triclinic RbLi2BiBrCl5 [P1] by PBEsol -> bulk modulus B0 14 GPa